DFT results

| Crystal | Symmetry | System | experimental value | Theory | Remark | CBM effective mass [m0] |
|---|---|---|---|---|---|---|
| CO2 | C2 | - | - | PBEsol | doubtful | 1.81 |
| zinc-blende gallium arsenide | - | - | electron mass = 0.067 m_e (zinc blende, 0 K) | LDA | - | 0.03 |
| Li4Ti2SiGeO10 | P-4m2 | - | - | PBEsol | - | 2.16 |
| BaSr2MgSn2O8 | #164 | - | - | PBE | - | 0.36 |
| 4H-silicon carbide | - | ε = +2.4% along [1-100], all other strain components zero | unstrained SiC (4H, P63mc): electron mass = 0.36 m_e (conductivity) | PBEsol | doubtful: the result may have an error that comes from the set-up or the analysis | 0.34 |
| GaScBN3 | #38 | - | - | rVV10 | - | 0.42 |
| SrSc2TiO6 | #146 | - | - | RPBE | doubtful | 7.00 |
| KScSn2O6 | #25 | (010) plane strained biaxially by +0.75% | - | PBE | - | 0.29 |
| YAgSTe | #25 | - | - | PBEsol | doubtful: the gap is so narrow that the bands may be inverted | 0.42 |
| Sc2Ga2SbN5 | #119 | - | - | PBEsol | doubtful: the gap is so narrow that the bands may be inverted | 0.23 |
| VCoSi | F-43m | - | - | r2SCAN | - | 0.38 |
| CsLuC2O6 | #15 | uniaxially strained by -2% along [100] | - | r2SCAN | - | 1.06 |
| magnesium chloride | #72 | - | - | PBE+D3(BJ) | - | 0.41 |
| Pb3HfZr2O9 | #65 | - | - | mBJ | doubtful | 0.37 |
| BaSrZr2O6 | Pmm2 | +1.5% biaxial strain in the (001) plane, other dimensions held | - | r2SCAN | - | 0.57 |
| PbTi2SnO6 | #225 | - | - | PBEsol | doubtful | 0.64 |
| GeSiN2O | Cc | - | - | rVV10 | - | 0.41 |
| KCNS | Pbcm | - | - | LAK | doubtful | 1.19 |
| PbSc2HfO6 | #123 | - | - | PBE | - | 0.41 |
| MgNb2O6 | Cmmm | - | - | PBEsol | doubtful | 0.98 |
| Mg3CdZn2O6 | #156 | uniaxially strained by +0.5% along [11-20] | - | PBE | - | 0.28 |
| CdZnSi2O6 | #146 | (0001) in-plane biaxial strain of +4.5%, no out-of-plane cell relaxation | - | r2SCAN | - | 0.30 |
| cadmium gallate | #160 | strained +4.5% in shear between [1-100] and [0001] | - | PBEsol | - | 0.21 |
| ZrTi3O8 | Pmmm | - | - | GFN1-xTB (tight binding) | doubtful | 1.69 |